Simulation summary

When Na2TaNbO6 (Pmm2) is calculated with LAK (remark: doubtful), the hole effective mass mh* harmonically averaged over directions is 1.663 m0.
When CdHgZn2S4 (Cm) (-3.6% biaxial strain in the (010) plane) is calculated with PBEsol, the hole effective mass mh* harmonically averaged over directions is 0.306 m0.
When YSc6InN8 (Pmm2) (+1.5% biaxial strain in the (001) plane, other dimensions held) is calculated with PBE, the hole effective mass mh* harmonically averaged over directions is 0.403 m0, the strain energy per atom is 7.360 meV/atom and the average in-plane stress (tensile positive) is 6.527 GPa.
When CuAu-I AlInAs2 (+1.6% uniaxial strain along [110], other dimensions held) is calculated with PBEsol, the hole effective mass mh* harmonically averaged over directions is 0.093 m0, the strain energy per atom is 1.838 meV/atom and the σ_uniaxial (tensile > 0) is 1.473 GPa.
When ScAl3N4 (Cm) (on the lattice of GaAl3N4) is calculated with PBEsol (remark: doubtful), the hole effective mass mh* harmonically averaged over directions is 4.018 m0.
When ZnSnO2 (P4mm) (at 4 GPa) is calculated with PBE+D3(BJ), the hole effective mass mh* harmonically averaged over directions is 0.484 m0.
We ran PBEsol on Ga3AlP3As (Cm) (+3% biaxial strain in the (010) plane, other dimensions held) and found that its hole effective mass mh* harmonically averaged over directions is 0.167 m0, its strain energy per atom is 21.25 meV/atom and its average in-plane stress (tensile positive) is 5.258 GPa.
We ran PBE on ZrGe3O8 (C222) (-1% biaxial strain in the (100) plane) (remark: doubtful) and found that its hole effective mass mh* harmonically averaged over directions is 2.893 m0.
When SnSiO4 (P21/c) (-1% uniaxial strain along [100]) is calculated with TPSS, the hole effective mass mh* harmonically averaged over directions is 1.435 m0, the strain energy per atom is 0.859 meV/atom and the σ_uniaxial (tensile > 0) is -2.517 GPa.
When an ultrathin sheet of Sn2SSe (on the lattice of Ge2SSe) is calculated with PBEsol, the hole effective mass mh* harmonically averaged over directions is 0.170 m0.
When WMo3O12 (Pm) is calculated with rVV10, the hole effective mass mh* harmonically averaged over directions is 1.795 m0, the shear modulus (VRH average) is 45.96 GPa and the VRH-averaged elastic modulus E is 110.1 GPa.
When Ga3P2N (Cmc21) is calculated with PBEsol, the hole effective mass mh* harmonically averaged over directions is 0.490 m0.
When alpha-Si3N4 (-3% biaxial strain in the (0001) plane) is calculated with GFN1-xTB (tight binding) (remark: doubtful), the hole effective mass mh* harmonically averaged over directions is 2.598 m0.
We ran PBE+D3 on Sn2SSe3 (P-3m1) (-1% biaxial strain in the (0001) plane) and found that its hole effective mass mh* harmonically averaged over directions is 0.552 m0, its strain energy per atom is 1.911 meV/atom and its average in-plane stress (tensile positive) is -1.195 GPa.
When MgCdGe2P4 (I-4) (+2.4% biaxial strain in the (001) plane) is calculated with vdW-DF, the hole effective mass mh* harmonically averaged over directions is 0.247 m0.
When K3Cl2I (P-6m2) is calculated with WC, the hole effective mass mh* harmonically averaged over directions is 0.940 m0.
We ran PBE on PbZrO3 (Amm2) (-2.4% uniaxial strain along [100]) and found that its hole effective mass mh* harmonically averaged over directions is 0.580 m0, its strain energy per atom is 4.979 meV/atom and its σ_uniaxial (tensile > 0) is -4.342 GPa.
We ran mBJ on Al3InN4 (Cm) (-1.5% uniaxial strain along [010]) (remark: doubtful) and found that its hole effective mass mh* harmonically averaged over directions is 1.196 m0.
When AgGaSeTe (Cc) (+1.2% biaxial strain in the (001) plane) is calculated with PBEsol (remark: doubtful: the gap is so narrow that the bands may be inverted), the hole effective mass mh* harmonically averaged over directions is 0.068 m0.
We ran PBEsol on GeHf3O8 (C2) (+1.12% shear strain between [001] and [010]) (remark: doubtful) and found that its hole effective mass mh* harmonically averaged over directions is 1.902 m0.
When InBN2 (Cm) is calculated with r2SCAN, the hole effective mass mh* harmonically averaged over directions is 0.409 m0.
We ran PW91 on an ultrathin sheet of GaS (remark: doubtful) and found that its hole effective mass mh* harmonically averaged over directions is 3.594 m0.
When ScAlN2 (R-3m) (+1% uniaxial strain along [11-20]) is calculated with optB88-vdW, the hole effective mass mh* harmonically averaged over directions is 0.493 m0, the strain energy per atom is 1.136 meV/atom and the σ_uniaxial (tensile > 0) is 3.583 GPa.
We ran PBEsol on NbW2ReS8 (Pmm2) (-0.8% uniaxial strain along [001]) and found that its hole effective mass mh* harmonically averaged over directions is 0.737 m0.
We ran PBEsol on SrMgFeH6 (F-43m) (remark: doubtful) and found that its hole effective mass mh* harmonically averaged over directions is 7.569 m0.
We ran PBEsol on CdZn4S5 (R3m) and found that its hole effective mass mh* harmonically averaged over directions is 0.511 m0.
When GaBP2 (P3m1) is calculated with revPBE, the hole effective mass mh* harmonically averaged over directions is 0.319 m0, the shear modulus (VRH average) is 73.22 GPa, the VRH-averaged elastic modulus E is 176.2 GPa, the elastic stiffness coefficient c11 is 190.1 GPa and the elastic stiffness coefficient c12 is 45.40 GPa.
We ran PBE on HfSiO4 (Ima2) (+1% uniaxial strain along [100], other dimensions held) (remark: doubtful) and found that its hole effective mass mh* harmonically averaged over directions is 2.342 m0.
When alpha-cristobalite SiO2 is calculated with PBE, the hole effective mass mh* harmonically averaged over directions is 1.964 m0.
When Hf2Pt2S7Se (Cm) is calculated with PBEsol, the hole effective mass mh* harmonically averaged over directions is 1.158 m0.
When LiAsSe2 (Cc) is calculated with LDA, the hole effective mass mh* harmonically averaged over directions is 0.823 m0.
When BaCaHfZrO6 (Pmmm) (on the lattice of BaPbHfZrO6) is calculated with r2SCAN (remark: doubtful), the hole effective mass mh* harmonically averaged over directions is 1.261 m0.